| Crystal | Space group | Case | Functional | Remark | Quadrupole coupling eQVzz/h of ⁶⁹Ga [MHz] | Net spin on the atom (in its Voronoi cell) [electrons] |
|---|---|---|---|---|---|---|
| β-Ga2O3 | C2/m | Ge on Ga's site next to interstitial O, charge 0, spin 1/2, on the Ga site with 4 O at a mean 1.84 Å, about C1 symmetry, nucleus: Ga with 4 O at 1.83 to 1.86 Å, 2.64 Å from the atom with the most spin | PBEsol on HSE06 geometries | this charge is never the stable one | 24.9 | -0.003 |